First-principles data

formula  space group  case  functional  remark  E_form [eV]
AuAg8In3  P3m1  neutral In-on-Au antisite, 48-atom cell, from the pure elements  r²SCAN  -  -0.32
ordered PbS₀.₇₅Se₀.₂₅  Cmmm  neutral oxygen interstitial defect, 32-atom simulation cell, with respect to the elemental phases  SevenNet-l3i5 (machine-learned potential)  -  -0.34
Sr2Au4AgSn3  P-4m2  neutral Au vacancy (site 2 of 3), 30-atom cell, from the pure elements  HSE06  doubtful: it includes the strain energy of another functional's geometry  0.84
UFe₈Al₄  C2/m  neutral uranium antisite on the iron site (site 1 of 2), 26-atom simulation cell, with respect to the elemental phases  LDA  doubtful: it includes the strain energy of another functional's geometry  0.33
Nb₄AuSiC₂  P-6m2  neutral carbon vacancy, 32-atom simulation cell, with respect to the elemental phases  PBEsol  -  2.39
Pd₃NiSi₄  Pm  neutral nickel vacancy, 32-atom simulation cell, with respect to the elemental phases  PBEsol  -  1.91
La₃In₃Ga  P-1  neutral nitrogen interstitial defect, 28-atom simulation cell, with respect to the elemental phases  PBEsol  -  -1.79
ordered Sc₀.₇₅Ga₀.₂₅N  C2/m  neutral gallium vacancy, 32-atom simulation cell, with respect to the elemental phases  HSE06  doubtful: it includes the strain energy of another functional's geometry  7.08
Hf₃Ti₂C₂N₃  R-3m  neutral nitrogen vacancy (next to 6 Hf), 40-atom simulation cell, with respect to the elemental phases  GAM  doubtful: it includes the strain energy of another functional's geometry  1.69
ordered Sn₀.₅Ge₀.₅Si₂N₄  Pm  neutral silicon vacancy (site 1 of 4), 28-atom simulation cell, with respect to the elemental phases  r²SCAN  doubtful: the cell, or its vacuum, may be too small for this result  10.21
Sr₄PdZn₃  Pmm2  neutral strontium vacancy (next to 4 Pd, 6 Sr and 3 Zn), 32-atom simulation cell, with respect to the elemental phases  r2SCAN+SOC  doubtful: it includes the strain energy of another functional's geometry  1.77
In7N2PAs4  Imm2  neutral P-on-In antisite (site 5 of 7), 28-atom cell, from the pure elements  r²SCAN  -  0.82
CaTiP₂O₈  C2/m  neutral phosphorus interstitial, 36-atom simulation cell, with respect to the elemental phases  HSE06  -  3.33
Pu2O2S  P-3m1  neutral Pu vacancy, 30-atom cell, from the pure elements  r²SCAN  doubtful: it includes the strain energy of another functional's geometry  4.55
SbS  P-3m1  neutral antimony antisite on the sulfur site (site 3 of 3), antimony-rich, 36 atoms/cell  r2SCAN+D4  doubtful: it includes the strain energy of another functional's geometry  1.09
Ga₃SiCN₃  Pm  neutral silicon interstitial, 32-atom simulation cell, with respect to the elemental phases  MS-B86bl  doubtful: it includes the strain energy of another functional's geometry  8.64